Calculated properties

orthorhombic InSc2N3 (010) (Immm, orthorhombic), 9.1 Å film / LDA / VBM depth below vacuum 4.44 eV
CuPt-ordered In2PAs (11-20), 8.5 Å film / HSE06@PBE / VBM depth below vacuum 5.39 eV